With PBEsol+U+V (U and V by linear response), we obtain for CoAl2O4 in Fd-3m (element: Co) a largest atomic magnetic moment from PBEsol+U+V of 2.50 μB. Calculations on triclinic MgO6V3 in P1 (element: V) with PBEsol+U+V (U and V by linear response) yield a largest atomic magnetic moment from PBEsol+U+V of 1.53 μB. Calculations on triclinic CoCrF6 in P-1 (element: Co) with PBEsol+U+V (U and V by linear response) yield a largest atomic magnetic moment from PBEsol+U+V of 3.10 μB. With PBEsol+U+V (U and V by linear response), we obtain for cubic perovskite rubidium cobalt fluoride a largest atomic magnetic moment from PBEsol+U+V of 2.63 μB. With PBEsol+U+V (U and V by linear response), we obtain for rhombohedral cobalt(II) titanate (CoTiO3) in R-3 (element: Co) a largest atomic magnetic moment from PBEsol+U+V of 2.60 μB. With PBEsol+U+V (U and V by linear response), we obtain for BiFeO3 in P4mm (element: Fe) a largest atomic magnetic moment from PBEsol+U+V of 3.65 μB. With PBEsol+U+V (U and V by linear response), we obtain for Li2Y2MoO5 in C2/c (element: Mo) a largest atomic magnetic moment from PBEsol+U+V of 2.18 μB. Calculations on spinel Mn ferrite (element: Mn) with PBEsol+U+V (U and V by linear response) yield a largest atomic magnetic moment from PBEsol+U+V of 3.99 μB. With PBEsol+U+V (U and V by linear response), we obtain for beta-manganese(II) sulfide (element: Mn) a largest atomic magnetic moment from PBEsol+U+V of 4.29 μB. With PBEsol+U+V (U and V by linear response), we obtain for tetragonal Cl6FeNiRb2 in P4/mmm (element: Ni) a largest atomic magnetic moment from PBEsol+U+V of 3.58 μB. Calculations on Cs2NaFeF6 in Fm-3m with PBEsol+U+V (U and V by linear response) yield a largest atomic magnetic moment from PBEsol+U+V of 3.95 μB. With PBEsol+U+V (U and V by linear response), we obtain for FeAlF5 in Immm a largest atomic magnetic moment from PBEsol+U+V of 3.38 μB. With PBEsol+U+V (U and V by linear response), we obtain for orthorhombic NiO4PTl in Pna21 (element: Ni) a largest atomic magnetic moment from PBEsol+U+V of 1.70 μB. Calculations on orthorhombic CoO4Sr2 in Ama2 (element: Co) with PBEsol+U+V (U and V by linear response) yield a largest atomic magnetic moment from PBEsol+U+V of 2.88 μB. Calculations on KVOF3 in Cm (element: V) with PBEsol+U+V (U and V by linear response) yield a largest atomic magnetic moment from PBEsol+U+V of 0.72 μB. With PBEsol+U+V (U and V by linear response), we obtain for layered lithium chromium oxide (element: Cr) a largest atomic magnetic moment from PBEsol+U+V of 2.46 μB. Calculations on ZnFe3O6 in R3 (element: Fe) with PBEsol+U+V (U and V by linear response) yield a largest atomic magnetic moment from PBEsol+U+V of 3.84 μB. Calculations on monoclinic ordered TiNI0.5Cl0.5 in P21/m (element: Ti) with PBEsol+U+V (U and V by linear response) yield a largest atomic magnetic moment from PBEsol+U+V of 0.00 μB. Calculations on rhombohedral CoF6Ni in R-3 (element: Co) with PBEsol+U+V (U and V by linear response) yield a largest atomic magnetic moment from PBEsol+U+V of 1.73 μB. Calculations on monoclinic CuFe3O6 in Pc (element: Fe) with PBEsol+U+V (U and V by linear response) yield a largest atomic magnetic moment from PBEsol+U+V of 3.79 μB. With PBEsol+U+V (U and V by linear response), we obtain for manganite (manganese(III) oxyhydroxide) a largest atomic magnetic moment from PBEsol+U+V of 3.38 μB. Calculations on triclinic BaFeO8S2 in P-1 with PBEsol+U+V (U and V by linear response) yield a largest atomic magnetic moment from PBEsol+U+V of 3.47 μB. With PBEsol+U+V (U and V by linear response), we obtain for orthorhombic lithium nickel vanadate (LiNiVO4) in Imma (element: Ni) a largest atomic magnetic moment from PBEsol+U+V of 1.70 μB. Calculations on rhombohedral CrO3V in R32 (element: V) with PBEsol+U+V (U and V by linear response) yield a largest atomic magnetic moment from PBEsol+U+V of 2.48 μB. With PBEsol+U+V (U and V by linear response), we obtain for monoclinic Fe2MnO6Tc in Pc (element: Tc) a largest atomic magnetic moment from PBEsol+U+V of 4.05 μB. Calculations on monoclinic bismuth manganite (BiMnO3) in C2/c (element: Mn) with PBEsol+U+V (U and V by linear response) yield a largest atomic magnetic moment from PBEsol+U+V of 3.50 μB. Calculations on Mn2O3 in Cc (element: Mn) with PBEsol+U+V (U and V by linear response) yield a largest atomic magnetic moment from PBEsol+U+V of 3.54 μB. Calculations on triclinic H12MnO12V3 in P1 (element: V) with PBEsol+U+V (U and V by linear response) yield a largest atomic magnetic moment from PBEsol+U+V of 4.17 μB. Calculations on monoclinic CaF5Fe in C2/c with PBEsol+U+V (U and V by linear response) yield a largest atomic magnetic moment from PBEsol+U+V of 3.91 μB. Calculations on rhombohedral AlCoF6Na in R3 with PBEsol+U+V (U and V by linear response) yield a largest atomic magnetic moment from PBEsol+U+V of 2.64 μB. Calculations on monoclinic Cl3TiTl in C2/c (element: Ti) with PBEsol+U+V (U and V by linear response) yield a largest atomic magnetic moment from PBEsol+U+V of 1.53 μB. Calculations on monoclinic ferrous carbonate (FeCO3) in C2/c with PBEsol+U+V (U and V by linear response) yield a largest atomic magnetic moment from PBEsol+U+V of 3.49 μB.